DFT results

compound & symmetry & case & method & strain normal to the (0001) plane [%] \\
\hline
3R-CuScO$_{2}$ & - & (0001) in-plane biaxial strain of +4.5% & hybrid DFT (HSE06) & -2.249 \\
Pt$_{2}$TiS$_{3}$Se$_{3}$ & P3m1, trigonal & (0001) in-plane biaxial strain of -1.6% & HSE06+D3 & 1.990 \\
36H-SiC & P3m1 & +1% biaxial strain in the (0001) plane & DFT (PBEsol) & -0.210 \\
AgCo & R$\bar{3}$m, rhombohedral & (0001) in-plane biaxial strain of +1.6% & DFT (PBEsol) & -1.194 \\
SnGeTe$_{3}$ & P$\bar{3}$1m, trigonal & (0001) in-plane biaxial strain of -1% & r2SCAN+rVV10 & 0.944 \\
Al$_{7}$PAs$_{6}$ & R3m, rhombohedral & (0001) in-plane biaxial strain of +1% & DFT (r2SCAN) & -0.458 \\
TiW2CrN4 & P3m1 & -2.4% biaxial strain in the (0001) plane & DFT (r2SCAN) & 1.100 \\
Sn$_{3}$Hf$_{2}$S$_{2}$Se$_{8}$ & P3m1, trigonal & (0001) in-plane biaxial strain of +1.5% & HSE06+D3 & -0.924 \\
W$_{4}$HfSi$_{3}$C$_{8}$ & P3m1, trigonal & (0001) in-plane biaxial strain of -1.5% & DFT (r2SCAN) & 0.971 \\
SnPt2SSe5 & P3m1 & -1.2% biaxial strain in the (0001) plane & HSE06+D3 & 2.118 \\
Zn4AlGaO7 & P63/mmc & +1.5% biaxial strain in the (0001) plane & DFT (r2SCAN) & -1.095 \\
Ga$_{2}$In$_{2}$SeTe$_{3}$ & R3m, rhombohedral & (0001) in-plane biaxial strain of -3.6% & DFT (r2SCAN) & 2.941 \\